Calculated properties

ωB97M-V/SMD//B3LYP-D4 predicts that the first intermediate in the aqueous cleavage of the Ge-O bond of GeF3-OSi(OH)3 (a cluster model of a silicate of Ge) by water (3 further explicit waters, in pure water, associative path; at this point: adduct) has a Ge-O WBO (bond to leaving group) of 0.73, an IAO atomic charge at the Ge centre of 1.91 e and an IAO charge on the leaving O of -0.98 e. DFT (r2SCAN) predicts that vacancy-assisted In migration in Al₃Ni₂ (P3̄m1, #164) (substitutional on the Al site, paired with V_Al) (remark: this method missed its lab check; an upper bound) has an activation energy of diffusion at a fixed vacancy concentration of 0.71 eV. ωB97M-V/C-PCM//B3LYP-D4 gives the rupture of the B–O bond of BF₂-OSi(OH)₃ (a molecular model of borosilicate glass) by the H₂PO₄⁻ anion in water (1 M etchant, 3 more waters treated explicitly, associative channel) (remark: this method missed its lab check; the change with temperature is unreliable; rough, as its top isn't a saddle) a log10 of the Eyring rate constant per bond (s⁻¹) at 80 °C and 1 M etchant of 1.8 and a log10 of the Eyring rate constant per bond (s⁻¹) at 160 °C and 1 M etchant of 4.0. HSE06 on r2SCAN geometries predicts that an O atom (bonded to 2 Ga and 1 Zn; 2.70 Å from the defect) at interstitial H (charge -1; as a hydroxyl; nearest metals Zn at 2.5 Å, Ga at 2.5 Å, Ga at 2.6 Å, Ga at 2.6 Å and Ga at 2.8 Å) in amorphous GaZnO_x (Ga/Zn = 5/1) (remark: such values missed their lab check; a learned potential made the glass; metals trap two of the electrons) has a ¹⁷O C_Q of 6.02 MHz.